First-principles data

formula & space group & system & method & remark & result \\
\hline
(010)-oriented Ag2In surface & Pnma, orthorhombic & t_film = 8.4 Å & HISS & - & calculated band gap 0.0 eV \\
WReSSe3 & Pmn21, orthorhombic & 2D form, 1 monolayer & rVV10 & doubtful: the cells may differ in a second way, such as a distortion that only some of them made, so their differences needn't come from the stated change & cleavage energy 0.5 J/m2 \\
Ta2Re4W & C2/m, monoclinic & - & PET-OMAD-S (machine-learned potential) & - & volume 16 Å³/atom \\
V3WAl2C2 & P3m1, trigonal & neutral vanadium on the aluminum site (next to 6 Al, 3 V and 3 W), supercell size: 32 atoms, reference: pure elements & N12 & doubtful: it includes the strain energy of another functional's geometry & formation energy 0.8 eV \\
(100)-oriented Ti4N3 surface & I4/mmm, tetragonal & t_film = 10.4 Å & LDA (VWN) & - & density of states within about 0.2 eV of the Fermi level 0.610 states/eV per atom \\
Ni2HfGe2 & I4/mmm & (100) surface, 7.6 Å film & HISS & doubtful: it includes the strain energy of another functional's geometry & surface energy 2.2 J/m2 \\
spinel ZnGa2O4 & - & - & DFT (LDA) & - & calculated widest gap near the Fermi level 2.580 eV; calculated gap between filled and empty levels 2.580 eV \\
Y2Cu2Te & P-6m2, hexagonal & manganese at the copper position (MnCu) (site 2 of 2), doped with 5.56% manganese & HISS & doubtful & net spin moment of the cell 7.531 μB \\
Nb2RhS6 & C2/m, monoclinic & - & r2SCAN+SOC & doubtful: it includes the strain energy of another functional's geometry & formation energy -1.0 eV/atom \\
(11-20)-oriented NaLiCuF6 surface & P312, trigonal & t_film = 5.0 Å & DFT (r2SCAN) & - & largest spin moment on one atom 0.545 μB \\
Ti6TlSnC2 & Fm-3m, cubic & - & rSCAN & doubtful: it includes the strain energy of another functional's geometry & formation energy -0.6 eV/atom \\
HfZrMo4O16 & C2/m, monoclinic & - & optB88-vdW & doubtful: it includes the strain energy of another functional's geometry & energy of mixing from ZrMo2O8 and HfMo2O8 in the C2/m structure 0.031 meV/atom \\
(010)-oriented Sc3Rh surface & Pnma, orthorhombic & t_film = 4.2 Å & DFT (PBEsol) & - & density of states within about 0.2 eV of the Fermi level 0.863 states/eV per atom \\
MoFe2Pt3 & P4/mmm & - & PBEsol+DMFT & - & largest lasting moment of a d shell in the paramagnet 2.653 μB; largest instantaneous moment of a d shell 2.854 μB \\
In7GaP6Sb2 & Cm, monoclinic & neutral missing phosphorus atom (VP) (site 4 of 4), supercell size: 32 atoms, reference: pure elements & hybrid DFT (HSE06) & doubtful: it includes the strain energy of another functional's geometry & formation energy 2.8 eV \\
AgC2N2H4S & P-1, triclinic & zinc at the silver position (ZnAg), 1 of 6 replaced & DFT (PBEsol) & - & substitution energy 0.7 eV \\
V3Ru3Ga2 & R3m & (11-20) surface, 8.4 Å film & hybrid DFT (HSE06) & - & density of states within about 0.2 eV of the Fermi level 0.360 states/eV per atom \\
CuZn2P2O8 & P-1, triclinic & neutral missing oxygen atom (VO) (site 3 of 4), supercell size: 26 atoms, reference: pure elements & DFT (PBEsol) & - & formation energy 4.4 eV \\
(100)-oriented VAu3 surface & P4/nmm, tetragonal & t_film = 9.3 Å & DFT (r2SCAN) & - & density of states within about 0.2 eV of the Fermi level 0.433 states/eV per atom \\
PbBrI & Pnma, orthorhombic & - & DFT (r2SCAN) & - & formation energy -1.0 eV/atom \\
MgSc5Ir4 & P4/mmm & - & DFT (r2SCAN) & - & density of states within about 0.2 eV of the Fermi level 0.298 states/eV per atom \\
Cd3ZnS3Te & R3m & - & Stillinger-Weber (force field) & - & bulk modulus 62 GPa \\
InAlSb2 & P-4m2, tetragonal & neutral missing indium atom (VIn), supercell size: 32 atoms, reference: pure elements & DFT (r2SCAN) & - & formation energy 2.8 eV \\
K2CuNbSe4 & Fddd, orthorhombic & - & DFT (r2SCAN) & - & formation energy -1.1 eV/atom \\